Computed values

DFT (r2SCAN) gives TaNb4Cu4Si4 [I4/m] a ⟨q_Bader⟩(Ta) of 0.66 e, a ⟨q_Bader⟩(Nb) of 0.96 e, a ⟨q_Bader⟩(Cu) of -0.28 e and a ⟨q_Bader⟩(Si) of -0.84 e.
r2SCAN+rVV10 predicts that C14H12Br2CoO6 [C2/c, #15] has a ⟨q_Bader⟩(Co) of 1.46 e, a ⟨q_Bader⟩(H) of 0.26 e, a ⟨q_Bader⟩(C) of 0.21 e, a ⟨q_Bader⟩(O) of -1.23 e and a ⟨q_Bader⟩(Br) of -0.09 e.
r2SCAN+rVV10 gives C12H7BrCl2O3S [P-1] a ⟨q_Bader⟩(C) of 0.04 e, a ⟨q_Bader⟩(H) of 0.11 e, a ⟨q_Bader⟩(O) of -1.32 e, a ⟨q_Bader⟩(S) of 3.20 e, a ⟨q_Bader⟩(Br) of -0.05 e and a ⟨q_Bader⟩(Cl) of -0.22 e.
DFT (r2SCAN) gives F12 Li3 Na1 Zn4 [Im-3, #204] a ⟨q_Bader⟩(Na) of 0.92 e, a ⟨q_Bader⟩(Li) of 0.93 e, a ⟨q_Bader⟩(Zn) of 1.51 e and a ⟨q_Bader⟩(F) of -0.81 e.
DFT (r2SCAN) predicts that Ag1 Hf1 In1 S4 [Imma, #74] has a ⟨q_Bader⟩(Ag) of 0.49 e, a ⟨q_Bader⟩(In) of 1.46 e, a ⟨q_Bader⟩(Hf) of 2.29 e and a ⟨q_Bader⟩(S) of -1.06 e.
DFT (r2SCAN) predicts that B1 Pt2 Rh4 Zr2 [I4/mmm, #139] has a ⟨q_Bader⟩(Zr) of 1.86 e, a ⟨q_Bader⟩(Rh) of -0.53 e, a ⟨q_Bader⟩(Pt) of -0.94 e and a ⟨q_Bader⟩(B) of 0.29 e.
r2SCAN+rVV10 gives SrLaPS [R3m] a ⟨q_Bader⟩(Sr) of 1.48 e, a ⟨q_Bader⟩(La) of 1.78 e, a ⟨q_Bader⟩(P) of -1.81 e and a ⟨q_Bader⟩(S) of -1.45 e.
r2SCAN+U predicts that Cl2 Cu2 O5 Te2 [P-4, #81] has a ⟨q_Bader⟩(Cu) of 1.19 e, a ⟨q_Bader⟩(Te) of 2.42 e, a ⟨q_Bader⟩(Cl) of -0.62 e and a ⟨q_Bader⟩(O) of -1.20 e.
DFT (r2SCAN) predicts that As3 C1 Sc8 Se4 [R-3m, #166] has a ⟨q_Bader⟩(Sc) of 1.67 e, a ⟨q_Bader⟩(C) of -2.29 e, a ⟨q_Bader⟩(As) of -1.79 e and a ⟨q_Bader⟩(Se) of -1.42 e.
DFT (r2SCAN) predicts that Sc7 Y1 [Immm, #71] has a ⟨q_Bader⟩(Y) of 0.16 e and a ⟨q_Bader⟩(Sc) of -0.02 e.
DFT (r2SCAN) gives Al1 Au1 Cu2 Sc4 [R-3m, #166] a ⟨q_Bader⟩(Sc) of 1.50 e, a ⟨q_Bader⟩(Cu) of -1.32 e, a ⟨q_Bader⟩(Au) of -2.21 e and a ⟨q_Bader⟩(Al) of -1.17 e.
DFT (r2SCAN) predicts that Mo4SiB [P4/mcc] has a ⟨q_Bader⟩(Mo) of 0.41 e, a ⟨q_Bader⟩(Si) of -0.64 e and a ⟨q_Bader⟩(B) of -1.01 e.
DFT (r2SCAN) predicts that Ca2 Cu3 Ge4 Ir1 [P-4m2, #115] has a ⟨q_Bader⟩(Ca) of 1.42 e, a ⟨q_Bader⟩(Ir) of -1.06 e, a ⟨q_Bader⟩(Cu) of -0.24 e and a ⟨q_Bader⟩(Ge) of -0.26 e.
r2SCAN+rVV10 gives C8H12CdN6O4S2 [P2_1/c, #14] a ⟨q_Bader⟩(Cd) of 1.29 e, a ⟨q_Bader⟩(C) of 0.65 e, a ⟨q_Bader⟩(O) of -1.26 e, a ⟨q_Bader⟩(N) of -1.35 e, a ⟨q_Bader⟩(H) of 0.58 e and a ⟨q_Bader⟩(S) of -0.21 e.
r2SCAN+U+rVV10 predicts that Cs1 Fe2 I8 Rb1 [C2/m, #12] has a ⟨q_Bader⟩(Cs) of 0.84 e, a ⟨q_Bader⟩(Rb) of 0.88 e, a ⟨q_Bader⟩(Fe) of 1.15 e and a ⟨q_Bader⟩(I) of -0.50 e.
DFT (r2SCAN) gives Ga2 Ir1 La1 Pd1 [P4/nmm, #129] a ⟨q_Bader⟩(La) of 1.64 e, a ⟨q_Bader⟩(Ir) of -1.52 e, a ⟨q_Bader⟩(Pd) of -0.76 e and a ⟨q_Bader⟩(Ga) of 0.32 e.